First-principles data

1. TiMo3Se3Te5 [P1], neutral Te vacancy (site 1 of 5), 24-atom cell, from the pure elements: PET-OMAD-S (machine-learned potential) (remark: doubtful: it includes the strain energy of another functional's geometry) ΔEf 2.85 eV
2. K₅AuCl₄ [C2/m]: r2SCAN+D3(BJ)+SOC electron effective mass m* 0.94 m0
3. TiV₂Si₆ (001) surface [C222], t_film = 6.4 Å: HSE06 work function Φ 3.98 eV
4. ordered Ba₀.₅Sr₀.₅Al [Cmcm]: r2SCAN+rVV10 (remark: doubtful: it includes the strain energy of another functional's geometry) formation energy per atom -0.24 eV/atom
5. ordered Hf₀.₂₅Ti₀.₇₅N [I4/mmm], neutral vacancy on the Ti sublattice (site 2 of 2), supercell of 32 atoms: PBEsol D(E) averaged from about 0.4 eV below to about 0.4 eV above EF 0.368 states/eV per atom
6. Ta₂RuSi₂ [C2/m], Nb dopant on a Ta site (10-fold site), 1 in every 12 substituted: r2SCAN D(E) averaged from about 0.4 eV below to about 0.4 eV above EF 0.434 states/eV per atom
7. Cu₈LiZn₅ [C2/m]: r2SCAN average distance between Zn and its 12 nearest neighbours 2.586 Å, average distance between Li and its 12 nearest neighbours 2.593 Å
8. MgIn2O4 [Imma]: LDA calculated widest gap in the density of states around EF 1.372 eV, calculated energy separation between the highest filled and lowest empty states 1.372 eV
9. TaW₃S₂Se₆ [Pm], As dopant on a Se site (site 5 of 6), 1 in every 12 substituted: HSE06+D3(BJ) D(E) averaged from about 0.4 eV below to about 0.4 eV above EF 0.279 states/eV per atom
10. monoclinic arsenic tritelluride: TASK calculated widest gap in the density of states around EF 0.739 eV, calculated energy separation between the highest filled and lowest empty states 0.739 eV; vs observed: band gap = 1.0 eV (monoclinic, 0 K)
11. Ir₂CoGe₄, (110) film, ≈10-Å-thick layer with the outermost Ge substituted by Si, indices in the ordered crystal's lattice basis: HSE06 D(E) averaged from about 0.2 eV below to about 0.2 eV above EF 0.382 states/eV per atom
12. Nb₃Ni [Pm3̄n], Fe dopant on a Ni site, 1 in every 8 substituted: HSE06 D(E) averaged from about 0.4 eV below to about 0.4 eV above EF 0.726 states/eV per atom
13. ordered In₀.₇₅Al₀.₂₅As [P3m1]: HISS calculated lowest direct bandgap 1.147 eV
14. YCu₂Zn (100) surface [Pnma], t_film = 10.2 Å: r2SCAN+SOC work function Φ 4.18 eV
15. TiCrAlC [P-6m2], (11-20) surface, 4.4 Å film: r2SCAN D(E) averaged from about 0.2 eV below to about 0.2 eV above EF 0.494 states/eV per atom
16. BaNiO3 [P63mc], Ti substituting for Ba, 1 in 6: r2SCAN net spin magnetisation per cell 2 Bohr magnetons, largest on-site spin moment 0.597 Bohr magnetons
17. ordered GeSe₀.₅Te₀.₅ [R3m], sheet, 1 monolayer: HSEsol (remark: doubtful) E_vac − E_VBM 4.27 eV
18. orthorhombic perovskite copper(II) selenite, Te dopant on a Se site, 25% Te-doped: PBEsol+SOC net spin magnetisation per cell 3.986 Bohr magnetons, largest on-site spin moment 0.580 Bohr magnetons, largest magnitude of the atomic orbital moment μL 0.059 Bohr magnetons
19. Pb₄F₇I [Cmcm], neutral I-on-Pb antisite defect (8-fold site), 24-atom cell, chemical potentials of the pure elements: r2SCAN+rVV10 (remark: doubtful: the cell's symmetry or starting geometry may have kept it from a lower structure) ΔEf 6.02 eV
20. YTi2Ir2 [I4/mmm]: HSE06 calculated bandgap energy 0.00 eV
21. TaCo2Al [Fm-3m], Sn substituting for Ta, 1 in 8: MS-PBEl (remark: doubtful: it includes the strain energy of another functional's geometry) ΔE_sub 1.34 eV
22. PdAu₆In₂ (100) surface [C2/m], t_film = 8.9 Å: LDA work function Φ 4.78 eV
23. TiNi₄P₂ [P4₂/mnm]: PET-OMat-S (machine-learned potential) Hill shear modulus 71.53 GPa, E_Hill 190.9 GPa, c11 267.6 GPa, c12 140.4 GPa, c13 163.3 GPa, c33 262.8 GPa
24. MgSc2Ir [Fm-3m], (110) surface, 4.7 Å film: HSE06 calculated bandgap energy 0.00 eV